| formula | symmetry | system | method | remark | classical energy barrier to three-dimensional migration (no ZPE) [eV] | migration energy Em for three-dimensional diffusion including r2SCAN ZPE [eV] |
|---|---|---|---|---|---|---|
| dipalladium silicide (Pd2Si) | P-62m | Cl_i diffusion, Cl kicks out Pd and takes its lattice site en route | r²SCAN+rVV10 on rescaled r²SCAN geometries | not checked against measurements; the whole cell distorts at a saddle, so it may depend much on the cell's size; the small cell strains the saddle, raising its energy; one hop wasn't confirmed by a DFT saddle, so a barrier may be higher; a lower path may have been missed | 2.34 | 2.33 |